{"formula": "In3AlAs4", "sg": "I-42m", "xc": "GGA-PBEsol", "Debye temperature from elastic wave velocities [K]": 264.2}
{"formula": "SrAlGaS2Se2", "sg": "Ama2", "xc": "r2SCAN+D4", "m_e* [m_0]": 0.53}